Si–Al–B–O–N glass (26.6 at.% Si, 12.1 at.% Al, 2.9 at.% B, 24 at.% O and 34.5 at.% N) by DFT (r2SCAN) (remark: a learned potential made the glass) → static dielectric constant 7.603
amorphous Si54Al22B17P7 oxide by DFT (r2SCAN) (remark: a learned potential made the glass) → static dielectric constant 4.145
Si–Al–O–N glass (37.4 at.% Si, 4.6 at.% Al, 10.4 at.% O and 47.5 at.% N) by DFT (r2SCAN) (remark: a learned potential made the glass) → static dielectric constant 8.768
amorphous Hf51Ti39Zr10 oxide by DFT (r2SCAN) (remark: a learned potential made the glass) → static dielectric constant 21.487
Si–Mg–O–N glass (40.9 at.% Si, 2.2 at.% Mg, 2.8 at.% O and 54.1 at.% N) by DFT (r2SCAN) (remark: a learned potential made the glass) → static dielectric constant 8.334
Al–Si–O–N glass (27.9 at.% Al, 13.1 at.% Si, 40.7 at.% O and 18.3 at.% N) by DFT (r2SCAN) (remark: a learned potential made the glass) → static dielectric constant 8.432
amorphous Si34Ge26Te40 by DFT (r2SCAN) (remark: a learned potential made the glass) → static dielectric constant 17.605
Ta<sub>18.6</sub>Ga<sub>9.1</sub>Pb<sub>6.1</sub>O<sub>66.2</sub> glass by DFT (r2SCAN) (remark: a learned potential made the glass) → static dielectric constant 18.006
BN glass (atomic ratio B:N = 59:41, 3.486 g/cc) by DFT (r2SCAN) (remark: a learned potential made the glass) → static dielectric constant 10.507
Si–Al–B–O–N glass (29.5 at.% Si, 7.2 at.% Al, 3.2 at.% B, 31.3 at.% O and 28.9 at.% N) by DFT (r2SCAN) (remark: a learned potential made the glass) → static dielectric constant 6.636
Si–B–Ca–O–N glass (33.5 at.% Si, 6 at.% B, 3.4 at.% Ca, 12.6 at.% O and 44.5 at.% N) by DFT (r2SCAN) (remark: a learned potential made the glass) → static dielectric constant 8.351
Hf–Y–O–N glass (24.1 at.% Hf, 16.1 at.% Y, 34.7 at.% O and 25.1 at.% N) by DFT (r2SCAN) (remark: a learned potential made the glass) → static dielectric constant 22.783
Si<sub>25.7</sub>Zr<sub>7.7</sub>O<sub>66.7</sub> glass by DFT (r2SCAN) (remark: a learned potential made the glass) → static dielectric constant 5.910
amorphous Si64N36 at 2.630 g/cm³ by DFT (r2SCAN) (remark: a learned potential made the glass) → static dielectric constant 12.631
GeSiTe glass (atomic ratio Ge:Si:Te = 19:22:59) by DFT (r2SCAN) (remark: a learned potential made the glass) → static dielectric constant 15.000
Si<sub>31</sub>Ca<sub>3.4</sub>O<sub>65.5</sub> glass by DFT (r2SCAN) (remark: a learned potential made the glass) → static dielectric constant 4.660